formula; symmetry; theory; formation energy [eV atom⁻¹]
HfSi₃C₂Ge₂; Cm, #8; MACE-MPA-0 (machine-learned potential); 0.0